SiGeO4 (ATO framework) with 12 CF2 linkages was studied in PBE perturbation theory for the electronic part and Born charges, with r²SCAN-D4 force constants, where its relative static permittivity εr(0) equals 4.36.

Cd ZIF with F at position 2 and F at 4 and 5 was studied in PBE perturbation theory with r²SCAN-D4 force constants, where its relative static permittivity εr(0) equals 1.96.